First-principles data

According to r2SCAN+D3(BJ), Ti$_{2}$AlN MAX phase ((0001)-plane biaxial strain: +0.5%) has a volume per atom of 12.9 Å³ per atom.

At the LAK level, SnMoS4 (Pm) (remark: doubtful: it includes the strain energy of another functional's geometry) shows a formation enthalpy of -0.36 eV per atom.